Simulation summary

Formula, Symmetry, Theory, me* [mₑ]
dilithium oxide, "Fm-3m, cubic", mBJ, 0.80